crystal & case & method & remark & ⁶⁷Zn NMR quadrupolar coupling parameter C_Q [MHz] & electric-field-gradient (EFG) asymmetry η \\
\hline
melt-quenched amorphous InGaZnO₄ (quench rate 3 K/ps) & Zn atom (bonded to 4 O; 3.93 Å from the defect) at an O vacancy holding two H (charge +2; as one H on metal and a hydroxyl; the missing O was bonded to 3 In and 1 Zn; nearest metals In at 2.1 Å, In at 2.1 Å, In at 2.6 Å, Zn at 2.7 Å and Ga at 3.2 Å) & r2SCAN & such values missed their lab check; a learned potential made the glass; the sign means little, as η is near 1 & -21.2 & 0.90 \\